uncovered MgO (100) crystal face, etch step SOCl2(g) → Cl (on 1 Mg) + SOCl (on 2 Mg and 1 O) (SOCl2 breaking its S-Cl bond), 1.41 nm² cell by rev-vdW-DF2//r2SCAN+rVV10 (remark: not checked against measurements; a lower path may exist) -> intrinsic activation barrier (referenced to the adsorbed reactants) 0.70 eV, transition-state energy relative to the separated reactants 0.03 eV, E_a (reverse) 1.19 eV, overall activation energy (maximum energy increase from any state to any subsequent state) 0.70 eV
zinc-blende GaP in F-43m, Cu on Ga's site, in its lowest form at each charge by r2SCAN meta-GGA (remark: not checked against measurements) -> lowest eigenvalue of the elastic dipole tensor in charge state -1, with the Fermi level at the VBM (positive for lattice expansion) -6.5 eV, middle eigenvalue of the elastic dipole tensor, charge state -1, E_F at the valence band maximum (positive for lattice expansion) -1.5 eV, largest eigenvalue of the defect force-dipole tensor at charge -1, with the Fermi level at the valence band edge (positive when the defect expands the lattice) -1.5 eV